When Ta2NbSn3Se6 (P-62m) is calculated with LAK (remark: doubtful: the k-mesh, or the interpolation on it, may be too coarse), the average DOS within approximately ±0.4 eV of the Fermi level is 0.385 states/eV per atom. We ran r2SCAN meta-GGA on MgZrZn (P4/nmm) and found that its average DOS within approximately ±0.4 eV of the Fermi level is 0.544 states/eV per atom. When Bi4Al2Ga3Sb (P1, no. 1) is calculated with HSE06 hybrid DFT, the average DOS within approximately ±0.4 eV of the Fermi level is 0.034 states/eV per atom and the mixing enthalpy with respect to C2 Ga3Al2Sb5 and C2 Ga3Al2Bi5 is 4.150 meV/atom. When PtSSe (P3m1, no. 156) is calculated with HSE06+D3(BJ) (remark: doubtful: it relaxed to a cell whose proportions differ from the given one's by over 8%), the average DOS within approximately ±0.4 eV of the Fermi level is 0.152 states/eV per atom.